{"compound": "the reaction Ru(C2H5)Cp(CO)2* → Ru(CH3CH)Cp(CO)2* + H* on Ru(0001) precovered with 5.0 C2H5 per nm²", "system": "1.59 nm² cell", "method": "rev-vdW-DF2", "remark": "this method missed its lab check on clean surfaces' barriers; the layer rearranges into a higher form than its reference, and a lower one may exist; the search may have missed a lower arrangement of the layer", "E_a from the adsorbed reactant [eV]": 0.59}
{"compound": "reaction Rh(acac)(cod)* → Rh(cod)* + acac* on Rh(211)", "system": "acac: acetylacetonate, cod: 1,5-cyclooctadiene", "method": "r2SCAN+rVV10//rev-vdW-DF2", "remark": "the same calculation in rev-vdW-DF2 missed its lab check; the barrier may be too low, as DFT didn't follow the whole path; the slab's lower magnetic state isn't used", "E_a from the adsorbed reactant [eV]": 0.29, "transition-state energy referenced to the vapor-phase reactant [eV]": -3.96}
{"compound": "the reaction AlH3(N(CH3)3)* → AlH3* + N(CH3)3* on Ir(111) precovered with 3.1 acac per nm²", "system": "1.61 nm² cell, acac: acetylacetonate", "method": "RPBE//rev-vdW-DF2", "remark": "a bond is so stretched that an adsorbate may be little more than its pieces; the layer rearranges into a higher form than its reference, and a lower one may exist; an adsorbed state may be short-lived; it may split as it lands; the layer has a lower arrangement that the search missed; the barrier may be far too high, as the path may not begin at the reactant's lowest pose; the search may have missed a lower arrangement of the layer; only an estimate, as no saddle converged", "E_a from the adsorbed reactant [eV]": 0.49}